[r²SCAN] Sr2Au3Ga4Ge [No. 115]: computed band gap with spin-orbit coupling = 0.00 eV
[r²SCAN] SrAlGe [No. 194]: mean interband ε2 from 800 to 2500 nm = 13
[r²SCAN] Sc8RuZn2 [No. 12]: field gradient Vzz (Ru) = -8.13 ×10²¹ V/m², field gradient's asymmetry (Ru) = 0.44, quadrupole coupling size (Ru) = 90.4 MHz, highest NQR line (Ru) = 26.2 MHz, field gradient Vzz (Zn) = -3.94 ×10²¹ V/m², field gradient's asymmetry (Zn) = 0.41
[r²SCAN] AlHf4S8 [No. 216]: mean Bader charge (Al) = 2.32 e, mean Bader charge (Hf) = 2.03 e, mean Bader charge (S) = -1.30 e
[r²SCAN+rVV10] Cs3Cu2SnBr9 [No. 164]: magnetisation = 0.012 T, spin polarisation at Fermi level = -69 %
[r²SCAN] Ti4Ni4Si7 [No. 139] (remark: metallic, and in good metals electrons carry most of the heat): bulk over shear modulus = 1.65, longitudinal sound speed = 7.86 km/s, transverse sound speed = 4.55 km/s, mean sound speed = 5.05 km/s, Debye temperature = 643 K, minimum lattice thermal conductivity = 1.7 W/(m K)
[r²SCAN] AgAlSiO4 [No. 82]: bulk over shear modulus = 2.56, longitudinal sound speed = 5.78 km/s, transverse sound speed = 2.93 km/s, mean sound speed = 3.28 km/s, Debye temperature = 410 K, minimum lattice thermal conductivity = 1.1 W/(m K)
[r²SCAN] La5NiZn2 [No. 55]: mean Bader basin volume (La) = 28.1 Å³, mean Bader basin volume (Ni) = 28.0 Å³, mean Bader basin volume (Zn) = 31.6 Å³
[r²SCAN+rVV10] Ga2Nb3S6 [R32]: field gradient Vzz (Ga) = -3.23 ×10²¹ V/m², field gradient's asymmetry (Ga) = 0.00, quadrupole coupling size (Ga) = 13.4 MHz, highest NQR line (Ga) = 6.69 MHz, field gradient Vzz (S) = 2.82 ×10²¹ V/m², field gradient's asymmetry (S) = 0.57
[r²SCAN+rVV10] KHgRuBr6 [P312]: nearest neighbours (Ru–Br) = 2.51 Å, nearest neighbours (Hg–Br) = 2.82 Å, nearest neighbours (K–Br) = 3.20 Å
[r²SCAN shifted to the HSE06 gap] Ba7SrTi8O24 [No. 107]: refractive index at 589 nm (across c) = 2.33, refractive index at 589 nm (along c) = 2.26
[r²SCAN] Ca8RhSn2 [C2/m]: shear modulus = 18.5 GPa, Young's modulus = 46.2 GPa, Poisson ratio = 0.25, density = 3.25 g/cm³, hydrostatic bulk modulus = 30.1 GPa, universal anisotropy index = 0.90